Calculated properties

Within rev-vdW-DF2, NbP6O12 (R-3) (+1.2% (0001) biaxial strain) is found to have a D(E) averaged from about 0.4 eV below to about 0.4 eV above EF of 0.279 states/eV per atom, an E(ε) − E(0) of 0.125 meV per atom and an average in-plane stress (σxx + σyy)/2 (tensile > 0) of 0.427 GPa.
La2IrO5 (I4/m) was studied in vdW-DF2, where its D(E) averaged from about 0.4 eV below to about 0.4 eV above EF equals 0.613 states/eV per atom.
Within SOGGA, PtCo5Al6 (Cmmm) is found to have a D(E) averaged from about 0.4 eV below to about 0.4 eV above EF of 0.500 states/eV per atom, a degree of spin polarisation around EF of 21.73 % and a largest on-site spin moment of 0.330 μB.
Within OFR2, ordered SnS0.25Se1.5Te0.25 (P3m1) is found to have a D(E) averaged from about 0.4 eV below to about 0.4 eV above EF of 0.147 states/eV per atom.